DFT results

According to PBEsol, P at the Te position in Ag2Te2Se (P-1, no. 2) (substituted fraction x = 1/14) has an energy of substitution of 0.47 eV.